According to GGA-PBEsol, tetragonal intermetallic Cu4Sn in I4/m has a lowest zone-center optical phonon frequency (negative if imaginary) of 104.5 cm⁻¹. At the optB88-vdW level, orthorhombic AgAsO4Sr in Cmcm shows a lowest zone-center optical phonon frequency (negative if imaginary) of -39.32 cm⁻¹.